Simulation summary

crystal  space group  functional  linear dichroism of the O K edge [Mb]  depth of the O K edge's first peak under the conduction band by the Bethe-Salpeter equation [eV]
Mg$_3$Nb$_6$O$_{11}$  #164  BSE on r2SCAN  0.41  0.8
Ag$_2$F$_7$NO  #5  BSE on r2SCAN  14.35  5.0
oxygen difluoride  #41  BSE on r2SCAN  18.20  8.6
oxygen monofluoride  #5  BSE on r2SCAN  10.93  7.2